Simulation summary

- Ge1 Mg1 Mn1 Te3 (Pmn2₁): r2SCAN+rVV10 bulk modulus 30 GPa
- Bi2Cu4S5 (R-3m): r2SCAN meta-GGA volume 19.2 Å³/atom
- Mo2 O4 Sr1 (P-1): r2SCAN meta-GGA density 6.30 g/cm³, energy above competing phases 53 meV/atom, cohesive energy 5.81 eV/atom
- Er1 Ni2 O5 Sc1 (Cmc2₁): r2SCAN+U (remark: 4f moments left out) magnetic moment 0.00 μB/atom
- S5 Si2 (P1): r2SCAN+rVV10 density 2.05 g/cm³, energy above competing phases 15 meV/atom, cohesive energy 4.20 eV/atom
- CoPd6AuSe4S4 (P-4), (100) surface: DFT (PBEsol) surface energy 0.58 J/m2
- Bi2 Si1 Te5 (P-1): r2SCAN+rVV10 magnetic moment 0.00 μB/atom
- O3 Zr5 (I4/mmm): r2SCAN meta-GGA volume 14.9 Å³/atom
- Mn1 Pd5 Pt3 (P31m): r2SCAN meta-GGA magnetic moment 0.67 μB/atom
- N4 Ti2 Zr1 (P4₁22): r2SCAN meta-GGA formation energy -1.59 eV/atom
- Cu2Mg2O3 (Cmm2): r2SCAN meta-GGA largest atomic moment 0.58 μB, magnetisation 0.02 T, size of the spin polarisation at Fermi level 23 %, lead of parallel spins over the best other order -36 meV per magnetic atom
- ThCuSbSe (P21/c): r2SCAN meta-GGA formation energy -1.06 eV/atom